Computed values

Within r²SCAN, Ca2Rh4GeAs3 in P-4m2 is found to have a shortest Rh–As bond length of 2.42 angstrom, a shortest Rh–Ge bond length of 2.46 angstrom and a shortest Ca–As bond length of 3.19 angstrom.

HfZrCu3 in Cmcm, #63 was studied in r²SCAN, where its distance between nearest copper atoms equals 2.42 angstrom, its shortest Hf–Cu bond length equals 2.72 angstrom and its shortest Zr–Cu bond length equals 2.84 angstrom.